Within DFT (PBEsol), ordered In$_{0.4}$Al$_{0.6}$P$_{0.2}$As$_{0.8}$ (010) (space group Imm2, orthorhombic) (8.2 Å thin film) is found to have a specific surface energy of 0.72 J/m2.

Within DFT (PBE), ordered Hf$_{0.2}$Zr$_{0.4}$Ti$_{0.4}$N (110) (space group I4/mmm, tetragonal) (8.9 Å thin film) is found to have a specific surface energy of 1.30 J/m2.

Within DFT (PBE), B2 NiAl (110) (space group Pm-3m, cubic) (14.3 Å thin film) is found to have a specific surface energy of 1.59 J/m2.

Within DFT (LDA), InGa$_5$As$_6$ (010) (space group Cm, monoclinic) (6.2 Å thin film) (remark: doubtful: it includes the strain energy of another functional's geometry) is found to have a specific surface energy of 0.79 J/m2.

ZrSn$_2$ (010) (space group Fddd, orthorhombic) (4.8 Å thin film) was studied in DFT (r2SCAN) (remark: doubtful: it includes the strain energy of another functional's geometry), where its specific surface energy equals 1.17 J/m2.

Within DFT (PBE), the (110) surface of TaNb3 (space group Fm-3m) (9.4 Å film) is found to have a specific surface energy of 2.14 J/m2.

The (11-20) surface of hcp Re (space group P63/mmc) (11.0 Å film) was studied in DFT (PBEsol), where its specific surface energy equals 3.55 J/m2.

Hf$_5$Zr (11-20) (space group P-6m2, hexagonal) (4.7 Å thin film) was studied in PET-MAD-S 1.6 (machine-learned potential), where its specific surface energy equals 1.95 J/m2.

Within DFT (r2SCAN), PdNiGe (010) (space group Amm2, orthorhombic) (5.5 Å thin film) (remark: doubtful: it includes the strain energy of another functional's geometry) is found to have a specific surface energy of 1.71 J/m2.

CuAl2-type Zr$_2$Ni (101) (10.2 Å thin film) was studied in DFT (LDA) (remark: doubtful: it includes the strain energy of another functional's geometry), where its specific surface energy equals 2.06 J/m2.

The (100) surface of CoNi2Al3 (space group Cmmm) (4.0 Å film) was studied in PET-OMat-S (machine-learned potential), where its specific surface energy equals 1.72 J/m2.

LiHg$_3$ (0001) (space group P6$_3$/mmc, hexagonal) (7.2 Å thin film) was studied in DFT (PBEsol), where its specific surface energy equals 0.51 J/m2.